Calculated properties

tetragonal Pd₆CoSi₇ [P4/mmm], on the lattice of Ni6CoSi7 / hybrid DFT (HSE06) / electronic density of states near the Fermi level (within about 0.4 eV) 0.213 states/eV per atom
triclinic C₆H₁₄Fe₂N₄O₄Te₂ [P1̄] / optB88-vdW+U / calculated band gap E_g 1.49 eV
cubic MnCr₃Pt₁₂ [Im3̄m] / DFT-PBEsol / magnetization M 0.75 μB/atom
BaLiBi [P63/mmc] / DFT (r2SCAN) (remark: without LO-TO splitting) / highest optical phonon frequency at Γ 312 cm⁻¹
tetragonal Na₅CuO₂Te [P4/mmm] / MACE-MPA-0 (machine-learned potential) / elastic stiffness coefficient c44 11.50 GPa / Hill-averaged Poisson ratio 0.289 / v_L (polycrystal) 4.284 km/s / polycrystalline transverse sound velocity 2.334 km/s / Debye temperature derived from elastic moduli 279.7 K
1T-titanium disulphide, -2% uniaxial strain along [0001] / rev-vdW-DF2 / calculated band gap E_g 0.00 eV [lab value: unstrained TiS2 (C6 (CdI2 type), P-3m1): optical gap 0.7 eV (298 K, near-stoichiometric, slightly Ti-rich)]
C54 RuAl₂, +1% biaxial strain in the (001) plane / DFT-PBEsol (remark: doubtful: the gap is so narrow that the bands may be crossed or inverted) / calculated direct band gap 1.202 eV
cubic Cu₇Pb [Fm3̄m] / DFT (r2SCAN) / electronic density of states near the Fermi level (within about 0.2 eV) 0.276 states/eV per atom
S [P3221], +4.5% biaxial strain in the (11-20) plane, other dimensions held / TASK (remark: doubtful) / electron effective mass 0.74 m0
orthorhombic Si₂CGe [Pmc2₁], -1.5% biaxial strain in the (100) plane / CHGNet 0.3.0 (machine-learned potential) (remark: doubtful: it relaxed to a cell whose proportions differ from the given one's by over 8%) / mean atomic volume 14.7 Å³/atom
orthorhombic CaMgTi₄O₁₀ [Amm2], -1% uniaxial strain along [001] / hybrid DFT (HSE06) (remark: doubtful) / electron effective mass 1.25 m0
monoclinic Sr₂CaIn₂As₄ [C2/m] / PET-MAD-S 1.6 (machine-learned potential) (remark: without LO-TO splitting) / highest optical phonon frequency at Γ 230 cm⁻¹
TiTaNb3 [Fmm2], on the lattice of TiTaW3 / DFT (r2SCAN) / calculated band gap E_g 0.00 eV
hexagonal In₂PbC [P6₃/mmc] / HISS / lowest ω_opt(Γ) (< 0 if imaginary) 17.85 cm⁻¹
monoclinic Mn₇Ni₃ [C2/m] / DFT-PBEsol (remark: not the ground state; doubtful) / electronic density of states near the Fermi level (within about 0.2 eV) 0.967 states/eV per atom / spin polarization around the Fermi energy 20.85 % / highest spin moment of any atom 1.696 Bohr magnetons
tetragonal ordered Hf₀.₅Zr₀.₅GeO₄ [P4̄2m] / SevenNet-l3i5 (machine-learned potential) / lowest ω_opt(Γ) (< 0 if imaginary) -263.4 cm⁻¹
triclinic dicalcium diarsenate [P1̄] / DFT-PBEsol (remark: doubtful) / hole effective mass (harmonic mean over directions) 3.142 m0
D022 NbPd₃ [I4/mmm], at 2 GPa / DFT (r2SCAN) / calculated band gap E_g 0.00 eV
trigonal YSc₂S₃ [P3̄m1] / HSE12s / electronic density of states near the Fermi level (within about 0.2 eV) 0.433 states/eV per atom
MgBe2S3 [Cc] / SCAN / optical transition energy (median) 7.793 eV
cubic Au₇Ag [Fm3̄m] / DFT (r2SCAN) / mean atomic volume 17.5 Å³/atom
tetragonal YNi₂Ge₂ [I4/mmm] / PBEsol+DMFT / maximum PM-phase persistent d-shell moment 0.087 Bohr magnetons / largest unscreened (instantaneous) d-shell local moment 0.987 Bohr magnetons / m*/m_band 1.221
monoclinic AuSb₃O₆ [P2/m] / DFT-PBEsol (remark: doubtful: the gap is so narrow that the bands may be inverted) / hole effective mass (harmonic mean over directions) 1.691 m0
rhombohedral Mo₂ZnC [R3̄m] / TM / electronic density of states near the Fermi level (within about 0.2 eV) 0.762 states/eV per atom / average v_F 3.550 10⁵ m/s